Calculated properties

We ran DFT (r2SCAN) on an O atom (of a hydroxyl; neighbours Ga at 1.91 Å (which has 4 O), In at 2.23 Å (6 O); H at 0.995 Å; 1.0 Å from the defect) at interstitial H (charge -1; as a hydroxyl; nearest metals Ga at 2.3 Å, In at 2.7 Å, In at 2.8 Å, In at 2.9 Å and In at 3.1 Å) in amorphous indium gallium oxide with an atomic In:Ga ratio of 3:1 (remark: not checked against measurements; a learned potential made the glass; metals trap two of the electrons, and in HSE06 such forms are almost never as stable as charge +1; includes a lasting rearrangement of the glass; without the cell's charged background, about 0.2 eV higher per unit of positive charge; with the core hole its sign may differ) and found that its initial-state oxygen 1s core-electron binding energy minus its mean value in the film without defects is -0.08 eV and its initial-state ΔBE(O 1s) vs. the same atom without the defect is -0.65 eV.

When an O atom (bonded to 2 In, 1 Ga and 1 Zn; 3.38 Å from the defect) at interstitial H (charge +1; as a hydroxyl; nearest metals Ga at 2.4 Å, Zn at 2.5 Å, Ga at 2.7 Å, Zn at 2.8 Å and In at 2.9 Å) in amorphous indium gallium zinc oxide with an atomic ratio of In:Ga:Zn = 1:1:2 is calculated with DFT (r2SCAN) (remark: not checked against measurements; a learned potential made the glass; without the cell's charged background, about 0.2 eV higher per unit of positive charge; with the core hole its sign may differ), the initial-state oxygen 1s core-electron binding energy minus its mean value in the film without defects is 0.38 eV and the initial-state ΔBE(O 1s) vs. the same atom without the defect is 0.32 eV.

When an O atom (bonded to 2 In and 2 Zn; to 2 In and 1 Zn without the defect; 3.38 Å from the defect) at an O vacancy (charge +2; the missing O was bonded to 2 In and 2 Zn; nearest metals In at 2.4 Å, In at 2.4 Å, Zn at 2.5 Å, Zn at 2.5 Å and Zn at 2.8 Å) in amorphous indium zinc oxide with an atomic In:Zn ratio of 1:2 is calculated with DFT (r2SCAN) (remark: not checked against measurements; a learned potential made the glass; includes a lasting rearrangement of the glass; without the cell's charged background, about 0.2 eV higher per unit of positive charge; with the core hole its sign may differ), the initial-state oxygen 1s core-electron binding energy minus its mean value in the film without defects is 0.19 eV and the initial-state ΔBE(O 1s) vs. the same atom without the defect is 0.42 eV.

When an O atom (bonded to 3 In, 1 Ga and 1 Zn; to 3 In and 1 Zn without the defect; 3.27 Å from the defect) at interstitial H (charge +1; as a hydroxyl; nearest metals Ga at 2.7 Å, In at 2.7 Å, In at 2.8 Å, In at 2.9 Å and In at 3.0 Å) in amorphous indium gallium zinc oxide with an atomic ratio of In:Ga:Zn = 4:1:1 is calculated with DFT (r2SCAN) (remark: not checked against measurements; a learned potential made the glass; includes a lasting rearrangement of the glass; without the cell's charged background, about 0.2 eV higher per unit of positive charge; with the core hole its sign may differ), the initial-state oxygen 1s core-electron binding energy minus its mean value in the film without defects is 0.12 eV and the initial-state ΔBE(O 1s) vs. the same atom without the defect is 0.22 eV.

We ran DFT (r2SCAN) on an O atom (bonded to 1 In and 2 Ga; 3.89 Å from the defect) at an O vacancy holding one H (charge -1; as H on metal; the missing O was bonded to 1 In and 2 Ga; nearest metals In at 1.8 Å, Ga at 2.0 Å, Ga at 2.2 Å, Ga at 3.3 Å and Ga at 3.5 Å) in amorphous In-Ga oxide (In:Ga = 1:5) (remark: not checked against measurements; a learned potential made the glass; metals trap two of the electrons, and in HSE06 such forms are almost never as stable as charge +1; without the cell's charged background, about 0.2 eV higher per unit of positive charge; with the core hole its sign may differ) and found that its initial-state oxygen 1s core-electron binding energy minus its mean value in the film without defects is 0.13 eV and its initial-state ΔBE(O 1s) vs. the same atom without the defect is -0.08 eV.

When an O atom (bonded to 3 In and 1 Ga; 2.82 Å from the defect) at an O vacancy holding one H (charge -1; as H on metal; the missing O was bonded to 2 In and 1 Ga; nearest metals In at 1.9 Å, In at 2.0 Å, Ga at 2.8 Å, In at 3.4 Å and In at 3.4 Å) in amorphous indium gallium oxide with an atomic In:Ga ratio of 2:1 is calculated with DFT (r2SCAN) (remark: not checked against measurements; a learned potential made the glass; it may ionize in a larger cell; metals trap two of the electrons, and in HSE06 such forms are almost never as stable as charge +1; includes a lasting rearrangement of the glass; without the cell's charged background, about 0.2 eV higher per unit of positive charge; with the core hole its sign may differ), the initial-state oxygen 1s core-electron binding energy minus its mean value in the film without defects is 0.02 eV and the initial-state ΔBE(O 1s) vs. the same atom without the defect is -0.56 eV.

We ran DFT (r2SCAN) on an O atom (neighbours Ga at 1.96 Å (which has 5 O), Zn at 2.06 Å (5 O), In at 2.11 Å (5 O), In at 2.32 Å (5 O); 2.42 Å from the defect) at an O vacancy (charge +2; the missing O was bonded to 2 In, 1 Ga and 1 Zn; nearest metals In at 2.1 Å, Ga at 2.2 Å, In at 2.3 Å, Zn at 2.6 Å and In at 3.2 Å) in amorphous indium gallium zinc oxide with an atomic ratio of In:Ga:Zn = 2:3:1 (remark: not checked against measurements; a learned potential made the glass; without the cell's charged background, about 0.2 eV higher per unit of positive charge; with the core hole its sign may differ) and found that its initial-state oxygen 1s core-electron binding energy minus its mean value in the film without defects is 0.87 eV and its initial-state ΔBE(O 1s) vs. the same atom without the defect is 0.70 eV.

When an O atom (neighbours Ga at 1.80 Å (which has 4 O), Zn at 1.92 Å (4 O), Zn at 1.94 Å (2 O); 3.05 Å from the defect) at an O vacancy holding one H (charge -1; as H on metal; the missing O was bonded to 1 Ga and 3 Zn; nearest metals Zn at 1.5 Å, Ga at 1.7 Å, Zn at 2.0 Å, Zn at 2.3 Å and Ga at 3.5 Å) in amorphous indium gallium zinc oxide with an atomic ratio of In:Ga:Zn = 1:3:6 is calculated with DFT (r2SCAN) (remark: not checked against measurements; a learned potential made the glass; metals trap two of the electrons, and in HSE06 such forms are almost never as stable as charge +1; without the cell's charged background, about 0.2 eV higher per unit of positive charge; with the core hole its sign may differ), the initial-state oxygen 1s core-electron binding energy minus its mean value in the film without defects is -0.52 eV and the initial-state ΔBE(O 1s) vs. the same atom without the defect is -0.58 eV.

We ran DFT (r2SCAN) on an O atom (bonded to 2 Ga and 1 Zn; 3.92 Å from the defect) at interstitial H (charge -1; as a hydroxyl; nearest metals Zn at 2.4 Å, Zn at 2.5 Å, Zn at 2.6 Å, Zn at 2.6 Å and Ga at 3.2 Å) in amorphous gallium zinc oxide with an atomic Ga:Zn ratio of 1:2 (remark: not checked against measurements; a learned potential made the glass; metals trap two of the electrons, and in HSE06 such forms are almost never as stable as charge +1; includes a lasting rearrangement of the glass; without the cell's charged background, about 0.2 eV higher per unit of positive charge; with the core hole its sign may differ) and found that its initial-state oxygen 1s core-electron binding energy minus its mean value in the film without defects is 0.18 eV and its initial-state ΔBE(O 1s) vs. the same atom without the defect is 0.12 eV.

When an O atom (bonded to 4 Zn; 3.70 Å from the defect) at an O vacancy holding two H (charge +2; as one H on metal and a hydroxyl; the missing O was bonded to 2 Ga and 1 Zn; nearest metals Ga at 1.7 Å, Zn at 2.0 Å, Ga at 2.9 Å, Zn at 3.0 Å and Ga at 3.3 Å) in amorphous Ga-Zn oxide (Ga:Zn = 1:5) is calculated with DFT (r2SCAN) (remark: not checked against measurements; a learned potential made the glass; without the cell's charged background, about 0.2 eV higher per unit of positive charge; with the core hole its sign may differ), the initial-state oxygen 1s core-electron binding energy minus its mean value in the film without defects is -0.25 eV and the initial-state ΔBE(O 1s) vs. the same atom without the defect is 0.01 eV.

When an O atom (bonded to 1 In and 2 Ga; 2.85 Å from the defect) at an O vacancy holding one H (charge -1; as H on metal; the missing O was bonded to 2 In and 1 Ga; nearest metals Ga at 1.9 Å, In at 2.3 Å, In at 2.5 Å, In at 3.6 Å and Ga at 3.7 Å) in amorphous In-Ga oxide (In:Ga = 1:1) is calculated with DFT (r2SCAN) (remark: not checked against measurements; a learned potential made the glass; it may ionize in a larger cell; metals trap two of the electrons, and in HSE06 such forms are almost never as stable as charge +1; without the cell's charged background, about 0.2 eV higher per unit of positive charge; with the core hole its sign may differ), the initial-state oxygen 1s core-electron binding energy minus its mean value in the film without defects is 0.41 eV and the initial-state ΔBE(O 1s) vs. the same atom without the defect is -0.03 eV.

When an O atom (bonded to 4 Zn; 3.17 Å from the defect) at an O vacancy with one H 2.2 Å away (charge -1; as H on metal; the missing O was bonded to 1 In and 3 Zn; the metals nearest to the vacant site are Zn at 1.6 Å, In at 1.9 Å, Zn at 2.1 Å, Zn at 2.2 Å and Zn at 3.2 Å) in amorphous indium zinc oxide with an atomic In:Zn ratio of 1:3 is calculated with DFT (r2SCAN) (remark: not checked against measurements; a learned potential made the glass; the structure isn't a minimum in HSE06; it may ionize in a larger cell; metals trap two of the electrons, and in HSE06 such forms are almost never as stable as charge +1; without the cell's charged background, about 0.2 eV higher per unit of positive charge; with the core hole its sign may differ), the initial-state oxygen 1s core-electron binding energy minus its mean value in the film without defects is -0.38 eV and the initial-state ΔBE(O 1s) vs. the same atom without the defect is -0.02 eV.